La1 N3 Ta1 Zr1 in P2<sub>1</sub>/m by AM05 => near-Fermi-level density of states (DOS, window half-width ≈ 0.4 eV) 0.326 states/eV per atom
Y3MnAl3Ge2 in P-62m by HSE12s (remark: not the ground state) => near-Fermi-level density of states (DOS, window half-width ≈ 0.4 eV) 0.340 states/eV per atom, spin polarisation of the electronic states near the Fermi level -1.63 %, largest on-site spin moment 4.194 Bohr magnetons
La2Pt3SnSi4 in C222, Pb substituting for Si (site 2 of 3), 1 in 12 by r²SCAN => near-Fermi-level density of states (DOS, window half-width ≈ 0.4 eV) 0.315 states/eV per atom
Au3Ag7 in P-1 by PBEsol => near-Fermi-level density of states (DOS, window half-width ≈ 0.4 eV) 0.241 states/eV per atom
TaNi3Al2 in P4/mmm by PBEsol => near-Fermi-level density of states (DOS, window half-width ≈ 0.4 eV) 0.658 states/eV per atom
Hf3 Ir12 Ti1 in P4/mmm, neutral Hf vacancy (V<sub>Hf</sub>) (site 2 of 2), 32 atoms per supercell by r2SCAN+SOC => near-Fermi-level density of states (DOS, window half-width ≈ 0.4 eV) 0.767 states/eV per atom
Ir2 Ru1 Ti4 in P-1 by PBEsol (remark: doubtful: the average over energy may be far from the value at the Fermi level itself, and can even change the other way) => near-Fermi-level density of states (DOS, window half-width ≈ 0.4 eV) 0.656 states/eV per atom
Al4 Ta1 Ti1 in Cmcm by r²SCAN => near-Fermi-level density of states (DOS, window half-width ≈ 0.4 eV) 0.404 states/eV per atom
Al1 Co6 Ti1 in P4/mmm by optPBE-vdW => near-Fermi-level density of states (DOS, window half-width ≈ 0.4 eV) 1.348 states/eV per atom, spin polarisation of the electronic states near the Fermi level -52.26 %, largest on-site spin moment 1.323 Bohr magnetons
Al1 In1 Mg6 in P4/mmm by MS1 => near-Fermi-level density of states (DOS, window half-width ≈ 0.4 eV) 0.405 states/eV per atom
Al1 Cu2 Ga1 Sc4 in R-3m, substitutional Si impurity at the Al site (Si<sub>Al</sub>), sublattice concentration 1/4 by HSE06 => near-Fermi-level density of states (DOS, window half-width ≈ 0.4 eV) 0.456 states/eV per atom
Ag3 Cu2 in R-3m, substitutional Pt impurity at the Ag site (Pt<sub>Ag</sub>) (next to 12 Ag), sublattice concentration 1/21 by r²SCAN => near-Fermi-level density of states (DOS, window half-width ≈ 0.4 eV) 0.270 states/eV per atom
Ag1 Cu4 Gd1 in F-43m, neutral Cu vacancy (V<sub>Cu</sub>), 24 atoms per supercell by PBEsol => near-Fermi-level density of states (DOS, window half-width ≈ 0.4 eV) 0.501 states/eV per atom, spin polarisation of the electronic states near the Fermi level -10.24 %, M<sub>tot</sub> per cell 28.8 Bohr magnetons, largest on-site spin moment 7.016 Bohr magnetons
Al1 Ba1 Sr1 Zn1 in R3m, neutral Sr vacancy (V<sub>Sr</sub>), 28 atoms per supercell by PBEsol => near-Fermi-level density of states (DOS, window half-width ≈ 0.4 eV) 1.008 states/eV per atom
Hf2SnSe4Te2 in P3m1 by r2SCAN+D3(BJ) => near-Fermi-level density of states (DOS, window half-width ≈ 0.4 eV) 0.166 states/eV per atom
Ag8 Al2 Pd1 Zn1 in Cm, near configuration by r²SCAN => near-Fermi-level density of states (DOS, window half-width ≈ 0.4 eV) 0.290 states/eV per atom
Mg1 Ni4 Sc1 in F-43m, neutral Mg vacancy (V<sub>Mg</sub>), 24 atoms per supercell by r²SCAN => near-Fermi-level density of states (DOS, window half-width ≈ 0.4 eV) 0.820 states/eV per atom
Y5SnTe4 in I4/m, neutral Te vacancy, 30-atom cell by r²SCAN => near-Fermi-level density of states (DOS, window half-width ≈ 0.4 eV) 0.490 states/eV per atom
BaNi2Ge in P63/mmc by vdW-DF2 => near-Fermi-level density of states (DOS, window half-width ≈ 0.4 eV) 0.727 states/eV per atom
AlB2-type ZrB2 in P6/mmm by WC => near-Fermi-level density of states (DOS, window half-width ≈ 0.4 eV) 0.109 states/eV per atom
Ta2NbIr in P42/mmc, neutral Ta-on-Ir antisite, 32-atom cell by HSE06 => near-Fermi-level density of states (DOS, window half-width ≈ 0.4 eV) 0.443 states/eV per atom
Fe1 Pt3 in P4/mmm, substitutional Co impurity at the Pt site (Co<sub>Pt</sub>) (site 2 of 2), sublattice concentration 1/24 by HSE06 => near-Fermi-level density of states (DOS, window half-width ≈ 0.4 eV) 0.413 states/eV per atom, spin polarisation of the electronic states near the Fermi level 3.08 %, largest on-site spin moment 3.911 Bohr magnetons
Al1 N1 Zr2 in R-3m, neutral Al-on-Zr antisite (Al<sub>Zr</sub>), 52 atoms per supercell by optB88-vdW => near-Fermi-level density of states (DOS, window half-width ≈ 0.4 eV) 0.391 states/eV per atom
B1 Co2 Ni1 in C2 by PBEsol => near-Fermi-level density of states (DOS, window half-width ≈ 0.4 eV) 1.023 states/eV per atom, spin polarisation of the electronic states near the Fermi level -49.58 %, largest on-site spin moment 1.411 Bohr magnetons
Ga1 Sb2 Ti3 Zr3 in P-62m, substitutional Pb impurity at the Sb site (Pb<sub>Sb</sub>), sublattice concentration 1/6 by optB88-vdW => near-Fermi-level density of states (DOS, window half-width ≈ 0.4 eV) 0.698 states/eV per atom
Ir2 Nb5 Ta1 in P-4m2, neutral Nb vacancy (V<sub>Nb</sub>) (site 1 of 2), 32 atoms per supercell by PBEsol => near-Fermi-level density of states (DOS, window half-width ≈ 0.4 eV) 0.759 states/eV per atom
Hf3 N4 Ti1 in P4/mmm by PBEsol => near-Fermi-level density of states (DOS, window half-width ≈ 0.4 eV) 0.354 states/eV per atom
Nb13 Rh3 in Amm2, neutral Rh-on-Nb antisite (Rh<sub>Nb</sub>) (site 1 of 7), 32 atoms per supercell by HSE06 => near-Fermi-level density of states (DOS, window half-width ≈ 0.4 eV) 0.643 states/eV per atom
HfTaSnS6 in P3m1, I substituting for S (site 3 of 6), 1 in 24 by rMS-RPBEl => near-Fermi-level density of states (DOS, window half-width ≈ 0.4 eV) 0.323 states/eV per atom
Ga2 In5 Se2 Te5 in Cm, substitutional Al impurity at the In site (Al<sub>In</sub>) (site 4 of 5), sublattice concentration 1/15 by PBEsol => near-Fermi-level density of states (DOS, window half-width ≈ 0.4 eV) 0.399 states/eV per atom
In3 Pt1 Sn2 Sr3 in P31m, neutral Sn vacancy (V<sub>Sn</sub>), 27 atoms per supercell by r²SCAN => near-Fermi-level density of states (DOS, window half-width ≈ 0.4 eV) 0.406 states/eV per atom
ScCr2W3 in Cm by r2SCAN+rVV10 => near-Fermi-level density of states (DOS, window half-width ≈ 0.4 eV) 0.738 states/eV per atom, energy relative to the composition-weighted average of ScCr<sub>5</sub> and ScW<sub>5</sub> in their C2/m forms -4.215 meV per atom